| Formula | Case | Functional | Remark | Isotropic HFCC of ²⁹Si [MHz] | A_dip(²⁹Si) (A∥ = A_iso + 2A_dip) [MHz] |
|---|---|---|---|---|---|
| 4H-silicon carbide | Nb on the Si site (NbSi), 4H polytype, charge 0, spin 1/2, on the quasi-cubic site of Si, about C1 symmetry, nucleus: Si with 4 C at 1.86 to 1.91 Å, 3.02 Å from the atom with the most spin | PBEsol on HSE06 geometries | not fully relaxed; the isotropic part lacks core polarization | -45.3 | -1.02 |
| silicon (Si) | complex of an Au substitutional and a Sb substitutional (AuSi–SbSi), charge 0, spin 1, about C3v symmetry, nucleus: Si with 4 Si at 2.36 Å, 7.69 Å from the atom with the most spin, mean of 6 alike | DFT-HSE06 | the ground state is unsure; the isotropic part lacks core polarization | -3.74 | -0.97 |
| beta-silicon nitride | Re on the Si site (ReSi), charge 0, spin 1/2, about Cs symmetry, nucleus: Si with 4 N at 1.69 to 1.74 Å, 3.03 Å from the atom with the most spin, mean of 2 alike | DD-PBE0 on HSE06 geometries | the isotropic part lacks core polarization | 3.85 | -0.66 |
| low quartz (silica) | complex of C on the Si site and Zr on the Si site (CSi–ZrSi), charge +1, spin 1/2, about C1 symmetry, nucleus: Si with 4 O at 1.61 to 1.62 Å, 3.91 Å from the atom with the most spin | DFT-HSE06 | the isotropic part lacks core polarization | 1.08 | -0.25 |